Computed values

Ga vacancy near the SiO2/Al0.25Ga0.75N interface, polar faces, 0.8 Å into the Al0.25Ga0.75N from interface 1, the metal face, (0001), of Al0.25Ga0.75N against SiO2, at a site bonded to 3 N + 1 O by DFT-HSE06 (remark: one site in one model; one charge is only metastable; the defect moves or rebonds away from this site; includes a wider rearrangement of the stack; not converged with the cell's size; this method missed its lab check) -> vertical level above valence band of Al0.25Ga0.75N (charge +4 to +3) 0.58 eV, relaxation energy after the vertical transition (charge +4 to +3) 0.86 eV, mass-weighted displacement ΔQ between the charge states (+4/+3) 2.7 amu^½ Å